DFT results

SnGeS3 (P21/c, #14), 2D sheet, N = 2 layers
functional: rev-vdW-DF2
mean electron mass: 2.03 m_e

AgSn4 (P4/nbm, #125)
functional: DFT-HSE06
remark: doubtful
density of states within about 0.2 eV of the Fermi level: 0.359 states/eV per atom

Mg3TiRh4 (R-3m), neutral Rh-on-Ti antisite, 32-atom cell
functional: r2SCAN+rVV10
density of states within about 0.4 eV of the Fermi level: 0.529 states/eV per atom

Ag12Sn2BiSb (I4/mmm, #139)
functional: TPSS
remark: doubtful: it includes the strain energy of another functional's geometry
energy of formation: -0.01 eV/atom

BaCaBiBr (R-3m, #166)
functional: r2SCAN+rVV10
mean electron mass: 0.66 m_e

PbCO2Cl(110) slab (C2/m, #12), 16.6 Å thick layer
functional: DFT-r2SCAN
surface energy: 0.24 J/m2

SrGeF6(11-20) slab (R-3m, #166), 3.6 Å thick layer
functional: DFT-HSE06
theoretical band gap: 8.38 eV

RuIr2Co2(10-11) slab (R-3m, #166), 9.1 Å thick layer
functional: DFT-r2SCAN
surface energy: 2.71 J/m2

GaAlP2 (C2), B substituting for Ga (site 3 of 3), 8.33% B
functional: DFT-HSE06
lattice constant a: 5.427 Å
lattice constant b: 16.30 Å
lattice constant c: 5.432 Å
mean distance from the doped site to its 4 nearest neighbours: 2.055 Å
change in volume per atom: -2.196 %

O3-NaCoO2 (R-3m), (11-20) surface, 4.3 Å film
functional: DFT-HSE06
largest spin moment on one atom: 2.906 μB

Cd6SSeTe4 (P3m1), neutral Cd vacancy (site 6 of 6), 36-atom cell
functional: HSE12
remark: doubtful: the moment doesn't fit the electron count, so bands are partly filled on this k-mesh
theoretical widest gap near the Fermi level: 1.541 eV
theoretical gap between filled and empty levels: 0.000 eV
net spin moment of the cell: 1 μB
largest spin moment on one atom: 0.412 μB

GaAl4As3Sb2 (I-4m2, #119), Sn incorporated on the Al sublattice (site 1 of 2), 1 out of 20
functional: DFT-r2SCAN
lattice constant a: 4.175 Å
lattice constant c: 29.48 Å
mean distance from the doped site to its 4 nearest neighbours: 2.742 Å
change in volume per atom: 1.202 %